DFT results

Q: What does DFT-LDA give for I_{S} (site 5 of 7) in Cd5Zn3S7Se (space group #156) (1 in 21) (remark: doubtful: it includes the strain energy of another functional's geometry)?
A: The substitution energy E_sub is 1.31 eV.

Task: estimate the MACE-MPA-0 (machine-learned potential) result for a (001)-oriented ScNi8P2 surface (space group #12) (20.2 Å film).
Answer: surface energy σ 2.08 J/m2

Q: What does r2SCAN meta-GGA give for a neutral Pt vacancy (site 2 of 4) in Ta2Pt9Ag (space group P4/mmm) (24-atom cell)?
A: The avg. 1NN radial relaxation around the defect (+ outward, − inward) is -0.041 Å and the largest atomic shift in the host crystal is 0.091 Å.

Task: estimate the r2SCAN meta-GGA result for Al_{Ge} (6-fold site) in EuCoGe3 (space group #107) (1 in 15).
Answer: substitution energy E_sub -0.04 eV

Task: estimate the DFT (PBEsol) result for a (010)-oriented CoPt6Ni5 surface (space group #65) (17.1 Å film).
Answer: density of electronic states g(E) within roughly 0.2 eV on either side of the Fermi level 1.370 states/eV per atom, degree of spin polarisation around E_F -48.27 % and maximum atom-resolved spin moment 2.000 Bohr magnetons

Task: estimate the vdW-DF-cx result for Ta2V2Cr7WMo4 (space group #121) (remark: doubtful: it includes the strain energy of another functional's geometry).
Answer: alloy formation enthalpy from the P-4m2 parent compounds TaVW4Mo2 and TaVCr4Mo2 12.03 meV/atom

Task: estimate the r2SCAN+rVV10 result for Mg_{Si} in chalcopyrite ZnSiP2 (space group #122) (1 in 10).
Answer: substitution energy E_sub 1.80 eV

Task: estimate the r2SCAN meta-GGA result for Pb_{Cu} (site 2 of 2) in Cu3SbSe4 (space group #121) (16.7% Pb).
Answer: density of electronic states g(E) within roughly 0.4 eV on either side of the Fermi level 0.531 states/eV per atom